First-principles data

We ran r²SCAN+D3(BJ) on a (10-10)-oriented surface of CaO2Zn (P3_121, No. 152) (t_film = 6.3 Å) and found that its CBM depth below vacuum is 2.14 eV. We ran HSE06 on the (010) surface of CuGeSiP3 (Cm) (7.5 Å film) and found that its CBM depth below vacuum is 5.02 eV. We ran HSE06 on a sheet of lead(II) iodide (P3m1, No. 156) (thickness of 4 layers) and found that its CBM depth below vacuum is 3.66 eV. When the (100) surface of ScTaO4 (Pmn21) (7.8 Å film) is calculated with LDA, the CBM depth below vacuum is 3.23 eV.